First-principles data

Calculations on an unsupported (010) nanosheet comprising 6 cationic layers of orthorhombic Pca21-Hf0.5Zr0.5O2 (polar c axis, alternating Hf and Zr planes, 1×2 supercell, clean surfaces) with HSE06 on r2SCAN+rVV10 geometries (remark: not checked against measurements; it may have no barrier to the lower form; only metastable; the k-mesh can miss a band edge) yield an electron affinity from the bulk CBM, averaged over both surfaces of 2.76 eV.
With HSE06 on r2SCAN+rVV10 geometries, we obtain for a free-standing (100) film of 6 cation layers cut from polar orthorhombic (Pca21) ZrO2 (polar axis c, with 2 HF taken up on each face per 26 Å² cell) (remark: not checked against measurements; sensitive to the arrangement of H; the k-mesh can miss a band edge) an electron affinity from the bulk CBM, averaged over both surfaces of 2.91 eV.